With PBEsol on HSE06 geometries, we obtain for a C dangling bond (backed by three Si) (charge -1; 0.9 Å into the 4H-SiC from the interface at the C face (000-1) of 4H-SiC; nearest its centre are C at 0.0 Å, Si at 1.8 Å and Si at 1.8 Å) in a stack of model 4 of SiO2 on polar 4H-SiC surfaces (remark: atoms' shifts narrowly missed their lab check; one small model of the interface) an average initial-state C 1s BE shift due to the defect for 3 atoms 3.1 Å from its center of -0.56 eV, an initial-state shift in the 1s binding energy of one oxygen atom caused by the defect centered 3.1 Å away of -0.58 eV, an initial-state shift in the 1s binding energy of one carbon atom caused by the defect centered 3.2 Å away of -0.50 eV and an initial-state shift in the 2p binding energy of one silicon atom caused by the defect centered 3.2 Å away of -0.57 eV.
With PBEsol on HSE06 geometries, we obtain for a C dangling bond (backed by three Si) (charge -1; 0.9 Å into the 4H-SiC from the interface at the C face (000-1) of 4H-SiC; nearest its centre are C at 0.0 Å, Si at 1.8 Å and Si at 1.8 Å) in a stack of Al2O3 on a 4H-SiC(0001) substrate (remark: atoms' shifts narrowly missed their lab check; one small model of the interface) an initial-state shift in the 1s binding energy of one carbon atom caused by the defect centered 0.0 Å away of -0.90 eV, an initial-state Si 2p core-electron binding energy shift (ΔCEBE) induced by the defect on one atom lying 1.8 Å from its centre, the lower in value of 2 classes at that radius of -0.73 eV, an initial-state Si 2p core-level shift (CLS) in binding energy due to the defect for a single atom at 1.8 Å from its centre (higher in value of 2 inequivalent sites there) of -0.45 eV, an initial-state shift in the 2p binding energy of one silicon atom caused by the defect centered 1.9 Å away of -0.40 eV, an initial-state shift in the 2p binding energy of one aluminum atom caused by the defect centered 2.3 Å away of -0.64 eV and an initial-state shift in the 1s binding energy of one carbon atom caused by the defect centered 2.9 Å away of -0.71 eV.